Simulation summary

When spinel Ga2ZnO4 in Fd-3m, cubic is calculated with DFT-r2SCAN, the magnetic moment per atom is 0.00 Bohr magnetons per atom.

We ran DFT-r2SCAN on CoO2 in Pnnm and found that its magnetic moment per atom is 0.33 Bohr magnetons per atom.

When Hf2GeO6 in P4_2/mnm, tetragonal is calculated with DFT-HSE06, the magnetic moment per atom is 0.00 Bohr magnetons per atom.

When Pd2Mn in Pnma, orthorhombic is calculated with DFT-r2SCAN, the magnetic moment per atom is 0.00 Bohr magnetons per atom.

We ran r2SCAN+rVV10 on W3Si4O8S6 in P-1, triclinic and found that its magnetic moment per atom is 0.00 Bohr magnetons per atom.

When SnNa4O4 in P-1, triclinic is calculated with DFT-r2SCAN, the magnetic moment per atom is 0.00 Bohr magnetons per atom.

When Sn8Pd9Mg8 in F-43m, cubic is calculated with DFT-r2SCAN, the magnetic moment per atom is 0.00 Bohr magnetons per atom.

When MgBeTe2 in P-4m2 is calculated with r2SCAN+rVV10, the magnetic moment per atom is 0.00 Bohr magnetons per atom.

We ran DFT-r2SCAN on Mo3C2 in R-3c, rhombohedral and found that its magnetic moment per atom is 0.00 Bohr magnetons per atom.

When LiFeTi2O6 in R3 is calculated with r2SCAN+U, the magnetic moment per atom is 0.00 Bohr magnetons per atom.

We ran DFT-HSE06 on Lu6TeO12 in R-3, rhombohedral and found that its magnetic moment per atom is 0.00 Bohr magnetons per atom.

When Cd2AsBr in P2/m is calculated with r2SCAN+rVV10, the magnetic moment per atom is 0.00 Bohr magnetons per atom.

When FeScC2 in P4/nmm, tetragonal is calculated with DFT-r2SCAN, the magnetic moment per atom is 0.00 Bohr magnetons per atom.

When Ti5Al3N9H2 in R3m, rhombohedral is calculated with DFT-r2SCAN, the magnetic moment per atom is 0.00 Bohr magnetons per atom.

When TaOF2 in P4/mmm, tetragonal is calculated with r2SCAN+rVV10, the magnetic moment per atom is 0.00 Bohr magnetons per atom.

When TcBe4SrO7 in P6_3mc, hexagonal is calculated with r2SCANh, the magnetic moment per atom is 0.00 Bohr magnetons per atom.

We ran r2SCAN+rVV10 on Ba2PbBi2 in Immm and found that its magnetic moment per atom is 0.00 Bohr magnetons per atom.

When Bi2YO4Cl in P4/mmm, tetragonal is calculated with r2SCAN+rVV10, the magnetic moment per atom is 0.00 Bohr magnetons per atom.

When V3O4 in I4_132, cubic is calculated with DFT-r2SCAN, the magnetic moment per atom is 0.00 Bohr magnetons per atom.

When TcMo2VU8 in Pmmm, orthorhombic is calculated with DFT (LDA), the magnetic moment per atom is 0.00 Bohr magnetons per atom.

We ran r2SCAN+rVV10 on Hf7PtBa4Ra4O24 in P-3m1, trigonal and found that its magnetic moment per atom is 0.00 Bohr magnetons per atom.

We ran r2SCAN+rVV10 on Ga4GeSiAs4 in Imm2 and found that its magnetic moment per atom is 0.00 Bohr magnetons per atom.

When NiW3B3 in Cmcm, orthorhombic is calculated with DFT-r2SCAN, the magnetic moment per atom is 0.00 Bohr magnetons per atom.

When PtRhHf2 in Cmcm, orthorhombic is calculated with DFT-r2SCAN, the magnetic moment per atom is 0.00 Bohr magnetons per atom.